[DFT (PBE)] D022 hafnium trialuminide: density of states within about 0.2 eV of the Fermi level = 0.321 states/eV per atom, mean Fermi velocity = 6.444 10⁵ m/s, shear modulus (Hill average) = 83.31 GPa, Young's modulus (Hill average) = 198.3 GPa, elastic constant C11 = 188.4 GPa, elastic constant C12 = 87.21 GPa
[DFT (PBE)] cubic perovskite barium ruthenate (Pm-3m, No. 221), [110]–[001] shear strain: +1.5%: density of states within about 0.2 eV of the Fermi level = 0.443 states/eV per atom, spin polarisation near the Fermi level = -5.69 %, largest spin moment on one atom = 1.462 μB
[DFT (PBE)] trigonal Ge4SnC3 (P3m1, No. 156), (0001) plane strained biaxially by +1.5%, remaining dimensions unchanged: density of states within about 0.2 eV of the Fermi level = 0.211 states/eV per atom, energy relative to the unstrained cell = 4.801 meV/atom, mean in-plane stress, positive in tension = 3.232 GPa
[DFT (PBEsol)] orthorhombic SnSi3C2Ge2 (Pmm2, No. 25): density of states within about 0.2 eV of the Fermi level = 0.212 states/eV per atom
[PW91] SnGe (F-43m) (remark: doubtful): density of states within about 0.2 eV of the Fermi level = 0.051 states/eV per atom
[r2SCAN meta-GGA] TaCrN2 (P-3m1), on the lattice of TaMoN2: density of states within about 0.2 eV of the Fermi level = 0.275 states/eV per atom, mean Fermi velocity = 4.756 10⁵ m/s, spin polarisation near the Fermi level = 14.06 %, largest spin moment on one atom = 2.846 μB
[DFT-LDA] orthorhombic PtNiGe2 (Pmn21, No. 31): density of states within about 0.2 eV of the Fermi level = 0.306 states/eV per atom
[PBE+D3(BJ)] trigonal Cu2AsBr (P3m1, No. 156), -1.5% axial strain in the [11-20] direction: density of states within about 0.2 eV of the Fermi level = 0.336 states/eV per atom, mean Fermi velocity = 5.193 10⁵ m/s, energy relative to the unstrained cell = 0.281 meV/atom, uniaxial stress, positive in tension = -0.317 GPa
[DFT (PBEsol)] Nb4AsP3 (Pmm2), +1% biaxial strain in the (001) plane: density of states within about 0.2 eV of the Fermi level = 0.144 states/eV per atom, energy relative to the unstrained cell = 3.493 meV/atom, mean in-plane stress, positive in tension = 3.695 GPa
[PBE+D3(BJ)] trigonal HgSnSe3 (P3m1, No. 156), +1.2% axial strain in the [11-20] direction: density of states within about 0.2 eV of the Fermi level = 0.515 states/eV per atom, energy relative to the unstrained cell = 0.529 meV/atom, uniaxial stress, positive in tension = 0.552 GPa
[DFT (PBEsol)] tetragonal Sn3STe2 (I4/mmm, No. 139), at the lattice parameters of Zn3STe2: density of states within about 0.2 eV of the Fermi level = 0.338 states/eV per atom
[r2SCAN meta-GGA] monoclinic WTi3Si2Ge2 (Pm, No. 6), ε_biax = -2.4% in the (001) plane (remark: doubtful: the average over energy may be far from the value at the Fermi level itself, and can even change the other way): density of states within about 0.2 eV of the Fermi level = 0.423 states/eV per atom